We ran MACE-MPA-0 (machine-learned potential) on BiSb [P2/m] (+4.5% shear strain between [001] and [010]) and found that its E_strained − E_unstrained is 1.538 meV per atom and its stress in shear is 0.316 GPa.
When Zn3PbSn2P6 [P-4m2] (-3.6% biaxial strain in the (100) plane, other dimensions held) is calculated with SevenNet-l3i5 (machine-learned potential), the E_strained − E_unstrained is 28.05 meV per atom and the ⟨σ_∥⟩ (tension positive) is -5.520 GPa.
We ran PET-OMAD-S (machine-learned potential) on SnSi7C8 [Pm] (-1.5% biaxial strain in the (001) plane) and found that its E_strained − E_unstrained is 8.092 meV per atom and its ⟨σ_∥⟩ (tension positive) is -8.080 GPa.
When SnF₂ [No. 92] (+2% equibiaxial strain in (110), other strain components zero) is calculated with PBEsol0 (remark: doubtful: it includes the strain energy of another functional's geometry), the E_strained − E_unstrained is 5.310 meV per atom.